Computed values

Zn6S2Se3Te (space group Cm), -3.6% uniaxial strain along [010], other dimensions held by HSE06@PBE → calculated energy band gap 1.92 eV
Ru6Ir (space group P-3m1), at 1.5 gigapascals by GGA-PBE → calculated energy band gap 0.00 eV